First-principles data

ZnW$_{2}$O$_{4}$ [Fd-3m, cubic] by DFT (r2SCAN) => average volume per atom 11.1 Å^3/atom
SnCrS$_{2}$ [R-3m, rhombohedral] by MACE-MPA-0 (machine-learned potential) (remark: not the ground state) => isotropic shear modulus μ (Hill approximation) 10.39 GPa, Young's modulus E in the Hill approximation 29.23 GPa, elastic stiffness coefficient c$_{11}$ 83.33 GPa, elastic stiffness coefficient c$_{12}$ 41.84 GPa, elastic stiffness coefficient c$_{13}$ 25.92 GPa, elastic stiffness coefficient c$_{33}$ 117.8 GPa
Tl$_{2}$MoNaF$_{6}$ [Fm-3m, cubic], +2% biaxial strain in the (111) plane by DFT (PBEsol) => magnetization M 0.30 μ_B/atom
NaScTiPbO6 [R3] by MACE-MPA-0 (machine-learned potential) => bulk modulus K 127 GPa
Nb2CSb MAX phase [P63/mmc] by PBEsol+DMFT => largest screened d-shell local moment in the paramagnetic phase 0.078 Bohr magnetons, maximum short-time (τ = 0) d-shell moment 1.703 Bohr magnetons, quasi-particle mass in units of the bare band mass 1.081
RbCs$_{2}$PF$_{6}$ [Fm-3m, cubic], on the lattice of Cs2RbAsF6 by DFT (r2SCAN) => lowest Γ-point phonon frequency excluding acoustic modes (imaginary reported as negative) -216.1 1/cm, relative permittivity ε$_{r}$ (electronic contribution, averaged over directions) 2.407, directionally averaged long-wavelength refractive index 1.551, linear birefringence (e-ray index minus o-ray index) 0.000
Pd5Sn [R32] by DFT (PBEsol) (remark: without LO-TO splitting) => ω$_{max}$(Γ) 211 1/cm
AuNbHf$_{2}$ [P4/mmm, tetragonal] by PET-MAD-S 1.6 (machine-learned potential) => bulk modulus K 127 GPa
Ag2Cu3Al2 [C2/m], -3% uniaxial strain along [001], other dimensions held by PET-MAD-S 1.6 (machine-learned potential) => lowest Γ-point phonon frequency excluding acoustic modes (imaginary reported as negative) 89.01 1/cm
Al$_{2}$Cu$_{3}$Ti [P4/mmm, tetragonal] by WC => calculated E$_{g}$ 0.00 eV
PbSnSi$_{2}$O$_{8}$ [C2/m, monoclinic] by DFT (PBEsol) => directional harmonic mean hole mass ⟨1/m$_{h}$*⟩⁻¹ 1.425 m0, isotropic shear modulus μ (Hill approximation) 106.9 GPa, Young's modulus E in the Hill approximation 276.4 GPa, ν$_{H}$ 0.292, longitudinal wave velocity of the polycrystalline aggregate 7.307 km s⁻¹
CSi3 [P3m1] by PET-MAD-S 1.6 (machine-learned potential) => average volume per atom 14.5 Å^3/atom
Pd$_{2}$TaP$_{2}$ [P-3m1, trigonal] by r²SCAN+rVV10 => ΔH$_{f}$ -0.50 eV atom⁻¹
BaLaCuS4 [I4mm] by DFT (PBEsol) => elastic stiffness coefficient c$_{33}$ 126.9 GPa, elastic stiffness coefficient c$_{44}$ 34.29 GPa, ν$_{H}$ 0.318, longitudinal wave velocity of the polycrystalline aggregate 4.788 km s⁻¹, aggregate shear-wave velocity V$_{S}$ 2.473 km s⁻¹, Θ$_{D}$ (elastic) 296.6 K
Zn$_{4}$CsP$_{3}$ [P4/mmm, tetragonal], +2.4% uniaxial strain along [001] by DFT (r2SCAN) => ⟨ε$_{⊥}$⟩ -0.361 %
SnS [Pnma], -1.2% uniaxial strain along [001] by DFT (r2SCAN) (remark: doubtful: it relaxed to a cell whose proportions differ from the given one's by over 8%) => total energy per atom referenced to zero strain 0.220 meV/atom, tension-positive uniaxial stress -0.192 GPa